Calculated properties

Calculations on one Al adatom at the A step of Pd(111), the step with a square microfacet with transition-state theory on PBEsol (remark: the same calculation in r2SCAN+rVV10 missed its lab check on barriers; the adatom is metastable, as it's lower once it enters or rearranges the surface; only a scale, as the barrier is under 3 kT) yield a terrace hopping rate per path at 400 °C of 2.5e+11 s⁻¹.